formula, case, method, result
second intermediate in the aqueous cleavage of the Si-C bond of Si(OH)2F-CH3 (a cluster model of a low-k organosilicate) by two HF, "3 further explicit waters, etchant at 1 mol/L, its parts already together, associative path; at this point: adduct", B3LYP-D4/C-PCM, Si–C distance to the leaving group 1.894 Å
"second intermediate in the aqueous cleavage of the Si-C bond of SiF3-CH=CH2 (a cluster model of a low-k film, as made or after a plasma) by OH⁻", "3 further explicit waters, etchant at 1 mol/L, associative path; at this point: adduct", B3LYP-D4/C-PCM, Si–C distance to the leaving group 1.908 Å
"first transition state in the aqueous cleavage of the Si-C bond of SiF3-C≡CH (a cluster model of a low-k film, as made or after a plasma) by acid hydrolysis with H3O⁺", "3 further explicit waters, etchant at 1 mol/L, associative path; at this point: Si-O forms and 2 H transfers", B3LYP-D4/C-PCM, Si–C distance to the leaving group 1.822 Å; abs(ν_imag) 349 1/cm; d(Si–O) of the forming bond 1.898 Å; bond angle between the attacking and departing groups 87 °
barrier-top structure of the gas-phase ligand exchange Ta(CH3)3Cl2 + SiH3N(CH3)2 → Ta(N(CH3)2)(CH3)2Cl2 + SiH3CH3, singlet pathway, ωB97X-D3(BJ), bond-forming Si···C distance 2.14 Å; MBO(Si···C) for the bond being formed 0.62
transition state for conversion of SiH2(CH3)2 and H2 into SiH3CH3 and CH4 by homogeneous vapor-phase protonolysis, singlet pathway, ωB97X-D3(BJ), r_Si–C (breaking bond) 2.18 Å; Mayer bond order (MBO) of the Si–C bond being broken 0.56; breaking H-H bond distance 1.14 Å; Mayer bond order of the scissile H–H bond 0.34; bond-forming Si···H distance 1.74 Å; MBO(Si···H) for the bond being formed 0.45
pre-reaction complex of the gas-phase ligand exchange Ga(C2H5)3 + SiH3N(CH3)2 → Ga(N(CH3)2)(C2H5)2 + SiH3CH2CH3, singlet spin state, ωB97X-D3(BJ), Si-C internuclear distance for the bond formed in going from reactants to products 3.40 Å; Mayer bond order of the Si–C bond formed in the reaction 0.03
"first transition state in the aqueous cleavage of the Si-C bond of Si(OH)3-CF3 (a cluster model of a low-k film, as made or after a plasma) by acid hydrolysis with H3O⁺", "3 further explicit waters, etchant at 1 mol/L, associative path; at this point: Si-O forms and H transfer", B3LYP-D4/C-PCM, Si–C distance to the leaving group 1.975 Å; abs(ν_imag) 89 1/cm; d(Si–O) of the forming bond 1.983 Å; bond angle between the attacking and departing groups 81 °
transition structure for formation of GaH2(CH3) and SiH3CH3 via gas-phase ligand exchange of GaH(CH3)2 with SiH4, singlet pathway, ωB97X-D3(BJ), bond-forming Si···C distance 2.26 Å; MBO(Si···C) for the bond being formed 0.56